According to DFT-r2SCAN, ScMgZn [No. 194] has an electrons per atom (filled shells, Sc 3d) of 2.3, a band centre from the Fermi level (filled shells, Sc 3d) of -1.32 eV, an electrons per atom (filled shells, Zn 3d) of 9.9 and a band centre from the Fermi level (filled shells, Zn 3d) of -7.25 eV. According to r2SCAN+U+rVV10, C9H10CoO9 [No. 2] has an electrons per atom (filled shells, Co 3d) of 7.2, a band centre from the valence band top (filled shells, Co 3d) of -2.29 eV, an electrons per atom (filled shells, H 1s) of 0.5, a band centre from the valence band top (filled shells, H 1s) of -7.11 eV, an electrons per atom (filled shells, C 2p) of 2.4 and a band centre from the valence band top (filled shells, C 2p) of -5.25 eV. At the r2SCAN+U level, nickel aluminate [No. 8] shows an electrons per atom (filled shells, Ni 3d) of 8.2, a band centre from the valence band top (filled shells, Ni 3d) of -2.79 eV, an electrons per atom (filled shells, Al 3p) of 0.7, a band centre from the valence band top (filled shells, Al 3p) of -5.24 eV, an electrons per atom (filled shells, O 2p) of 5.2 and a band centre from the valence band top (filled shells, O 2p) of -4.03 eV. According to r2SCAN+U, Fe(SeO4)Cl [P4/nmm] has an electrons per atom (filled shells, O 2p) of 4.9 and a band centre from the valence band top (filled shells, O 2p) of -2.50 eV. At the DFT-r2SCAN level, Ca4TiN4 [No. 2] shows an electrons per atom (filled shells, Ti 3d) of 2.4, a band centre from the valence band top (filled shells, Ti 3d) of -1.73 eV, an electrons per atom (filled shells, N 2p) of 4.6 and a band centre from the valence band top (filled shells, N 2p) of -1.31 eV. According to r2SCAN+U, UMo5O16 [No. 3] has an electrons per atom (filled shells, O 2p) of 4.7 and a band centre from the valence band top (filled shells, O 2p) of -3.80 eV. At the r2SCAN+rVV10 level, AgHg3As2Cl3 [No. 15] shows an electrons per atom (filled shells, As 4p) of 3.8, an electrons per atom (filled shells, Cl 3p) of 5.7 and a band centre from the valence band top (filled shells, Cl 3p) of -2.24 eV. According to r2SCAN+U, CaCrF6 [No. 225] has an electrons per atom (filled shells, Cr 3d) of 3.6, a band centre from the valence band top (filled shells, Cr 3d) of -3.36 eV, an electrons per atom (filled shells, F 2p) of 5.6 and a band centre from the valence band top (filled shells, F 2p) of -2.96 eV. At the r2SCAN+rVV10 level, Na2InNpSe4 [No. 10] shows an electrons per atom (filled shells, Se 4p) of 4.7 and a band centre from the Fermi level (filled shells, Se 4p) of -3.02 eV. At the DFT-r2SCAN level, Zn3NF3 [No. 221] shows an electrons per atom (filled shells, Zn 3d) of 10, a band centre from the valence band top (filled shells, Zn 3d) of -5.37 eV, an electrons per atom (filled shells, N 2p) of 4.9, a band centre from the valence band top (filled shells, N 2p) of -2.24 eV, an electrons per atom (filled shells, F 2p) of 5.8 and a band centre from the valence band top (filled shells, F 2p) of -5.40 eV. According to DFT-r2SCAN, perovskite lanthanum rhodate has an electrons per atom (filled shells, La 5d) of 1.1, a band centre from the valence band top (filled shells, La 5d) of -4.34 eV, an electrons per atom (filled shells, La 4f) of 0.2, a band centre from the valence band top (filled shells, La 4f) of -3.03 eV, an electrons per atom (filled shells, Rh 4d) of 7.3 and a band centre from the valence band top (filled shells, Rh 4d) of -2.75 eV. According to r2SCAN+rVV10, Ba2YGaTe5 [Cmc21] has an electrons per atom (filled shells, Ba 5p) of 6.0, a band centre from the valence band top (filled shells, Ba 5p) of -12.96 eV, an electrons per atom (filled shells, Y 4d) of 1.8, an electrons per atom (filled shells, Ga 4s) of 1.2, a band centre from the valence band top (filled shells, Ga 4s) of -6.78 eV and an electrons per atom (filled shells, Ga 4p) of 1.9.